DFT results

clean Cu(111), HfCl4 adsorbed on a full inhibitor layer of butyl(dimethylamino)dimethylsilane (bound by SiMe2(nBu)(NMe2) → SiC8H20N* + ½ H2; 1.3 per nm²), 1.48 nm² slab cell, gas phase at 10 Pa
functional: transition-state theory on r2SCAN+rVV10
remark: not checked against measurements; it binds more strongly between the inhibitors; rates may be too high at low temperature; with estimated vibrations
log10 of the equilibrium fractional coverage by the intact molecule, ignoring reactions (250 °C): -8.0

symmetric Σ17 (223) tilt boundary about [1-10] in rock-salt-structured MgO
functional: HSE06
remark: not checked against measurements
work of separation: 2.64 J/m²

GaAs [No. 216], ordered alloy with P substituting for 1 of 8 As atoms, cell formula Ga8As7P, SG F-43m, charge 0
functional: PBEsol
mean lattice constant a (of the host's cell): 5.634 Å

Cl-capped Si(111) with Cl bonded 1:1 to the top-layer Si atoms, C atom (in C2H6In; bonded to 3 H and In; one of 2 alike) of reacted InMe3 (split into C2H6ClIn (with Cl from the slab, with no bond to the surface) and CH3 (on Si)), θ = 0.87 nm⁻²
functional: r2SCAN+rVV10
remark: other products may be lower
bond length C-H: 1.09 Å
bond length C-In: 2.14 Å
height above the adsorbate-free surface's top heavy atom: 2.9 Å

formation of TeBr(GeH3) and GeH2Br(OH) from Br2 and Te(GeH3)(GeH2OH) in aqueous solution, purely implicit solvation in pure water, undissociated molecules at 1 M
functional: LC-ωPBE-D3(BJ)/SMD//B3LYP-D4
remark: checked against only a few measurements
Gibbs energy of reaction at 25 °C: -149.0 kJ/mol

aqueous reaction of water with the SiGe model cluster Si(GeH3)2(OH)-GeH3 that breaks the Si–Ge bond, model with 3 extra explicit waters, reacting associatively in pure water
functional: B3LYP-D4/C-PCM
remark: this method missed its lab check; a lower path may exist; ωB97M-V's barriers for Ge and SiGe are far above those from measured etch rates
Gibbs energy rise at 25 °C (between the two points that set ωB97M-V's barrier): 105.0 kJ/mol

activated complex through which Pt(CH2CHCH2)2 and SiH2Cl2 exchange ligands in the gas phase to form Pt(CH2CHCH2)Cl and SiH2ClCH2CHCH2, singlet PES, step 1/2
functional: ωB97X-D3(BJ)
magnitude of the imaginary frequency: 110 cm-1
Pt-Si distance (additional bond between the two reactants): 2.69 Å
Pt-Si Mayer bond order (additional bond between the two reactants): 0.36
total Hirshfeld charge on the first reactant's atoms: 0.28 e

amorphous InGaZnO_x (In/Ga/Zn molar ratio 1/2/1), O atom (bonded to 2 In, 1 Ga and 1 Zn; 3.10 Å from the defect) at an O vacancy holding two H (charge 0; as two H on metals; the missing O was bonded to 3 In; nearest metals In at 2.1 Å, In at 2.1 Å, In at 2.1 Å, Ga at 3.2 Å and Zn at 3.7 Å)
functional: r2SCAN
remark: such values missed their lab check; a learned potential made the glass
quadrupole coupling C_Q of ¹⁷O: 1.98 MHz
field-gradient asymmetry η: 0.37